Simulation summary

1. tetragonal Sn₂TiO₄ [P4₂/mbc]: r2SCAN meta-GGA depth of the self-trapped hole's level 0.74 eV, hole self-trapping energy 0.21 eV, depth of the level of a hole self-trapped on O 0.00 eV
2. orthorhombic ordered Mg₀.₂₅Zn₀.₇₅O [Pmc2₁], (100) face: r2SCAN meta-GGA surface energy 1.27 J/m2
3. orthorhombic AlFe₁₄Ge [Cmmm]: r2SCAN meta-GGA magnetic moment 2.24 μB/atom
4. rhombohedral AlAu₆Mg₈ [R3̄]: r2SCAN meta-GGA bulk modulus 78 GPa